Calculated properties

At the r2SCAN molecular dynamics level, the recoil ejection of HfF from the surface of initially bare amorphous HfO2, then modified (added HF: 0.8 per nm²) (kick along the outward normal to the group HfF as a whole, which has 5 Hf-O bonds to the surface and whose Hf lies 2.00 Å below the highest atom, 1.19 nm² cell at 0 K, one trajectory after a recoil of 27.29 eV) (remark: a learned potential made the glass) shows a gain in potential energy (at 10.3 fs) of 1.40 eV, a gain in potential energy (at 20.8 fs) of 3.81 eV, a gain in potential energy (at 31.3 fs) of 5.90 eV, a gain in potential energy (at 44.8 fs) of 8.21 eV, a gain in potential energy (at 58.3 fs) of 10.73 eV and a gain in potential energy (at 73.3 fs) of 11.48 eV.

According to transition-state theory with Eckart tunneling on ωB97M-V//ωB97X-D3(BJ), the ligand-exchange reaction SiH2Cl2 + SiH4 → SiH3Cl + SiH3Cl in the gas phase (remark: not checked against measurements) has a log10 of the rate constant in cm³ molecule⁻¹ s⁻¹ (100 °C, high-pressure limit) of -37.6, a log10 of the rate constant in cm³ molecule⁻¹ s⁻¹ (200 °C, high-pressure limit) of -32.3, a log10 of the rate constant in cm³ molecule⁻¹ s⁻¹ (300 °C, high-pressure limit) of -28.8 and a log10 of the rate constant in cm³ molecule⁻¹ s⁻¹ (400 °C, high-pressure limit) of -26.3.

At the PBE0-D3(BJ)//ωB97X-D3(BJ) (ωB97X-V for some structures) level, the gas-phase formation of WH3(O)F and SiH3F from WH2(O)F2 and SiH4 via ligand exchange (remark: not checked against measurements) shows an activation enthalpy at 298 K (from separated reactants, singlet path) of 32.6 kJ/mol.

At the HSE06 level, interstitial vanadium in diamond-cubic Ge (at the measured lattice, charge +1, spin 2, about Td symmetry, nucleus: Ge with 4 Ge at 2.45 Å, 4.71 Å from the atom with the most spin, mean of 12 alike) (remark: a mean over unlike nuclei or directions) shows a net spin on the atom (in its Voronoi cell) of 0.004 electrons, a net s spin on the atom (in its PAW sphere) of 0.001 electrons, a net p spin on the atom (in its PAW sphere) of -0.001 electrons and a net d spin on the atom (in its PAW sphere) of 0.001 electrons.

According to LAK on r2SCAN geometries, a Ga atom (bonded to 5 O at 1.86 to 2.01 Å) in amorphous Ga2O3 (defect-free, quenched sample 8) (remark: such values missed their lab check; a learned potential made the glass) has a quadrupole coupling C_Q of ⁷¹Ga of 10.7 MHz.

According to transition-state theory with Eckart tunneling on CCSD(T)//ωB97X-D3(BJ), the homogeneous gas-phase protolytic reaction between Sn(CH3O)2Cl2 and CH3OH producing Sn(CH3O)3Cl and HCl (remark: the same calculation in ωB97M-V missed its lab check on rates; its basis overbinds saddles with such heavy atoms, so the barrier is probably too low) has a log10 of the rate constant in cm³ molecule⁻¹ s⁻¹ (100 °C, high-pressure limit) of -20.3, a log10 of the rate constant in cm³ molecule⁻¹ s⁻¹ (200 °C, high-pressure limit) of -19.1, a log10 of the rate constant in cm³ molecule⁻¹ s⁻¹ (300 °C, high-pressure limit) of -18.3 and a log10 of the rate constant in cm³ molecule⁻¹ s⁻¹ (400 °C, high-pressure limit) of -17.7.

At the DD-r2SCAN level, a zinc–vacancy defect pair (Zn_Ga–V_Ga) in hexagonal GaN (overall spin moment 2 μB when the defect charge is 0, 3 μB when it is -1, metastable arrangement when it is 0) (remark: the same atoms are lower as another defect; may be a broken-symmetry spin state; the spin is unsure; the carrier changes its orbital on the way; such barriers missed their lab check, and real ones can be far lower) shows a Marcus capture barrier (hole capture at charge -1) of 0.34 eV.

According to G0W0@ωB97X-D3(BJ)//ωB97X-D3(BJ), gaseous TaF5(NH3) (name: amminepentafluorotantalum) (remark: not checked against measurements) has a binding energy of occupied level 7 (counted from the highest, with levels of like energy grouped) of 16.7 eV, a binding energy of occupied level 8 (counted from the highest, with levels of like energy grouped) of 17.0 eV, a binding energy of occupied level 9 (counted from the highest, with levels of like energy grouped) of 17.3 eV, a binding energy of occupied level 10 (counted from the highest, with levels of like energy grouped) of 19.2 eV, a binding energy of occupied level 11 (counted from the highest, with levels of like energy grouped) of 30.2 eV and a binding energy of occupied level 12 (counted from the highest, with levels of like energy grouped) of 35.9 eV.

At the transition-state theory on RPBE with r2SCAN+rVV10's prefactor level, a lone Zr ad-atom on Mg(0001) (remark: the same calculation in r2SCAN+rVV10 missed its lab check on barriers) shows a rate per path of hopping in the easiest direction (25 °C) of 4.2e+10 s⁻¹.

According to LAK on r2SCAN geometries, AlAs (F-43m) with C on 6.25% of the As sites (1.4×10²¹ cm⁻³) (periodic array of neutral dopants, at the undoped r2SCAN lattice, no spin-orbit coupling) (remark: not checked against measurements) has a shift of the valence band edge on doping (aligned at the host's cores) of 0.134 eV, a spectral weight kept by the valence band edge of 96 %, a share of the valence band edge on C of 3.1 %, a shift of the conduction band edge on doping (aligned at the host's cores) of 0.050 eV, a spectral weight kept by the conduction band edge of 93 % and a share of the conduction band edge on C of 2.4 %.

At the HISS level, Cu on Zn's site next to a vacancy of O in wurtzite ZnO (P63mc) (net spin 1 μB at charge 0 and 0 μB at charge -1) (remark: one charge is never the lowest (negative U); the carrier changes its orbital on the way; such barriers missed their lab check, and real ones can be far lower) shows a classical capture barrier from the configuration-coordinate curves (electron capture at charge 0) of 0.00 eV, a Marcus capture barrier (electron capture at charge 0) of 0.00 eV and a Marcus capture barrier (hole capture at charge -1) of 0.35 eV.

At the HSE06 level, a V_O–F complex near the m-HfO2(001)/a-SiO2 interface (within monoclinic HfO2, 1.5 Å away from interface no. 1) (remark: one site in one model; this method missed its lab check) shows a transition level above valence band of monoclinic HfO2 (+1/-1) of 4.92 eV.

According to r2SCAN, Sn impurity at the hcp Ru (20-21)[1-210] symmetric tilt GB (substitutional solute on the Ru site, 1.39 atoms nm⁻²) has a shortest Sn-Ru distance of 2.74 Å, a Bader charge of the Sn solute of 0.59 e and an expansion normal to the boundary, relative to the clean one of 0.05 Å.

According to RPBE//rev-vdW-DF2, CCHCHCC adsorbed on Al/Ru-terminated RuAl(110) (remark: the same calculation in rev-vdW-DF2 missed its lab check) has a formation energy (against CH4(g) and H2(g)) of 7.17 eV.

According to r2SCAN, interstitial Ta in luzonite Ga3AlAs4 (P-43m) (an ordered alloy) has a distance from the Ta atom to its nearest neighbour, Ga (charge +2) of 2.65 Å, a distance from the Ta atom to its nearest neighbour, Ga (charge +1) of 2.58 Å, a distance from the Ta atom to its nearest neighbour, Ga (charge 0) of 2.57 Å and a distance from the Ta atom to its nearest neighbour, Ga (charge -1) of 2.54 Å.

At the r2SCAN level, a near-interface P–H complex (P on the Si site) in HfO2/Si(001) (in the silicon, 8.5 Å away from interface 1 with HfO2, top (001) face) (remark: one site in one model; the passivant doesn't stay bonded at the defect; not checked against measurements) shows a passivation reaction energy (negative if exothermic) exchanging atoms with H2 molecules (Fermi level at mid-gap of Si) of 1.13 eV.

According to a mean-field microkinetic model on rev-vdW-DF2 (worse than guessing on published processes), thermal ALD of CuAl2 on Al/Cu-terminated θ-CuAl2(101) from Cu(acac)2, then AlCl3, then H2 (doses: 10 Pa for 2 s then 100 Pa for 10 s then 100 Pa for 10 s, with 5 s purges, acac: acetylacetonate) (remark: this model missed its lab check; growth from the precursor alone may be false; the precursor already loosens a ligand as it lands; the model has no sink for the precursor's carbon, so any that stays limits growth; some by-products' volatility is assumed; saturation is unsure, as dense layers rebuild the surface; no growth of CuAl2, with solid C favoured; that may be false, as this functional puts deposition too far uphill; not yet steady) has a net Al growth per cycle (200 °C) of -0.068 atoms/nm², a net Cu growth per cycle (200 °C) of -0.032 atoms/nm², a net Al growth per cycle (300 °C) of -0.0063 atoms/nm² and a net Cu growth per cycle (300 °C) of 0.022 atoms/nm².

At the RPBE level, diffusion of the pair of substitutional Al and a vacancy on Si sites along the Σ5 (310)[001] symmetric tilt grain boundary in fluorite NiSi2 (remark: not checked against measurements; a lower path may exist) shows a migration barrier (along [001]) of 1.27 eV, a migration barrier (along [1-30]) of 1.49 eV, a migration barrier in the easiest direction minus the bulk's of 0.01 eV and a migration barrier in the easiest direction minus the bulk's, plus the segregation energy of 0.22 eV.

According to r2SCAN, Ar bound to the N vacancy in hexagonal TaN (#187) (6 Ta and 8 N around the argon atom) (remark: rough, from a coarse k-mesh) has a relaxation volume of 9.7 Å³.

According to PBEsol ΔSCF on r2SCAN geometries, a magnesium–yttrium defect pair (Mg_Hf–Y_Hf) in HfZrO4 (#7) (polar orthorhombic phase, Hf and Zr in alternate (001) planes, charge -1, atom: Mg with 7 O at 1.98 to 2.38 Å, part of the defect) (remark: such values missed their lab check, which had only other elements; the frozen core may make Mg's shifts 10 to 20% too large) has a core-level Mg 2p binding-energy shift (relative to Mg on Hf's site at charge -2) of 0.05 eV.

According to r2SCAN on HSE06 geometries, a magnesium–magnesium defect pair (Mg_Al–Mg_Al) in theta-Al2O3 (charge 0, spin 1, on the Al site with 6 O at a mean 1.93 Å and the Al site with 6 O at a mean 1.93 Å, about Ci symmetry, nucleus: O with 2 Al at 1.71 to 1.73 Å and 1 Mg at 1.96 Å, 2.85 Å from the atom with the most spin, mean of 2 alike) (remark: in a test radical the isotropic part was over 25% off the all-electron value) has an isotropic ¹⁷O hyperfine coupling a of -3.53 MHz and an axial ¹⁷O hyperfine coupling b (A∥ = a + 2b) of -3.93 MHz.

At the r2SCAN+rVV10 level, O2 adsorbed on bare monoclinic WO3(001) (coverage 0.92 per nm², intact) shows a shortest bond from adsorbate O to surface W of 2.72 Å and a largest change in O-O bond length on adsorption of 0.000 Å.

According to RPBE//r2SCAN+rVV10, the removal of one surface atom as AlCl3(g) on slab of AlN(0001) passivated with OH on ¾ of its uppermost Al atoms and H2O on the remaining ¼, at an added HCl coverage of 4.0 per nm² (1.00 nm² slab cell) (remark: not checked against measurements; a rebuilt layer, which a real surface needn't reach; an upper bound; the polar slab has an unscreened field; the starting surface has a lower form) has a removal energy (at the easiest site found, with any ligands taken from the surface) of 2.21 eV.

At the HSE06 on r2SCAN geometries level, a Zn atom (bonded to 4 O; 2.25 Å from the defect) at an O vacancy holding two H (charge 0; as two H on metals; the missing O was bonded to 1 In, 1 Ga and 1 Zn; nearest metals Zn at 2.1 Å, Ga at 2.2 Å, In at 2.6 Å, Ga at 2.8 Å and Zn at 3.1 Å) in amorphous In-Ga-Zn oxide (In:Ga:Zn = 1:4:1) (remark: such values missed their lab check; a learned potential made the glass) shows a quadrupole coupling C_Q of ⁶⁷Zn of 14.1 MHz.

At the r2SCAN level, Pt2Si (I4/mmm) (in tension along [100], other stresses relaxed) shows a transverse strain (along [010], at 9.7% tensile strain) of -4.8 %.

According to r2SCAN, an O atom (bonded to 1 In and 2 Ga; 3.14 Å from the defect) at an O vacancy holding one H (charge +1; as H on metal; the missing O was bonded to 1 In and 2 Ga; nearest metals Ga at 1.9 Å, In at 2.3 Å, Ga at 2.8 Å, In at 3.5 Å and In at 3.6 Å) in non-crystalline In-Ga oxide of metal composition In:Ga = 1:1 (remark: such values missed their lab check; a learned potential made the glass) has a quadrupole coupling C_Q of ¹⁷O of -5.75 MHz and a field-gradient asymmetry η of 0.73.

According to HSE06 on r2SCAN geometries, an O atom (bonded to 2 In and 1 Ga; 3.20 Å from the defect) at an O vacancy (charge 0; the missing O was bonded to 3 In; nearest metals In at 1.7 Å, In at 2.1 Å, In at 2.5 Å, In at 3.1 Å and In at 3.1 Å) in amorphous indium gallium zinc oxide with an atomic ratio of In:Ga:Zn = 4:1:1 (remark: such values missed their lab check; a learned potential made the glass; it may ionize in a larger cell) has a quadrupole coupling C_Q of ¹⁷O of 4.89 MHz.

According to LC-ωPBE-D3(BJ)/SMD//B3LYP-D4, the Si(NHSiH3)F2-NHSiH3 + 2 HF reaction in water (Si–N cleavage, silicon nitride cluster model) (explicit solvation by 3 extra waters, 1 molar etchant in preassociated form, associative channel) (remark: this method missed its lab check; the change with temperature is unreliable; ωB97M-V's Si-N barriers are far below those from measured etch rates) has a log10 of the Eyring rate per bond in s⁻¹ (80 °C, 1 mol/L of preassociated etchant) of 4.6.

According to r2SCAN, the polar Pca2₁ phase of HfO2 with 12.5 cat.% Gd and compensating vacancies on 3.12% of O sites ((111)-oriented film at +2% epitaxial strain, biaxial, one Hf28Gd4O62 special quasirandom structure, uniform switching through the Pbcm phase, oxygen ions passing through the cation planes) (remark: not checked against measurements) has a switching barrier of 193.1 meV per formula unit, an energy of the reversed state relative to the start, with the dopants left in place of 26.9 meV per formula unit and a spontaneous polarization (half the charge switched along c) of 75.4 μC/cm².

According to LC-ωPBE-D3(BJ)/SMD//B3LYP-D4, the aqueous cleavage of the Si-O bond of Si(OSiH3)F2-OSiH3 (a cluster model of SiO2) by HF2⁻ (1 further explicit water, etchant at 1 mol/L, associative path) (remark: this method missed its lab check; with so few waters the barrier may be far off) has a Gibbs energy barrier at 25 °C (largest rise from the reactants or any minimum reached first) of 46.5 kJ/mol and a log10 of the Eyring rate per bond in s⁻¹ (25 °C, 1 mol/L of etchant) of 4.6.

At the HISS level, a magnesium–vacancy defect pair (Mg_Si–V_Si) in 4H-SiC (#186) (both defects at cubic (k) sites of the Si sublattice, net magnetic moment 0 μB at q = 0 and 1 μB at q = -1, not the lowest-energy form but a metastable one at q = -1) (remark: the same atoms are lower as another defect; the spin is unsure; may be a broken-symmetry spin state; such values missed their lab check) shows a relaxation energy (charge 0, from the geometry of charge -1) of 0.49 eV, a Huang Rhys factor (charge 0, from the geometry of charge -1) of 7.0, an effective phonon energy (charge 0, along the 0/-1 configuration coordinate) of 63 meV, a relaxation energy (charge -1, from the geometry of charge 0) of 0.46 eV, a Huang Rhys factor (charge -1, from the geometry of charge 0) of 6.7 and an effective phonon energy (charge -1, along the 0/-1 configuration coordinate) of 63 meV.

At the r2SCAN on r2SCAN+rVV10 geometries level, the adsorbed product of the step B2H6 → H* + B2H5* (B2H6 dissociates at its B-H bond) on clean W(110) (adsorbed at an areal density of 0.88/nm²) (remark: the product may have lower forms) shows a work function with the adsorbate of 4.89 eV.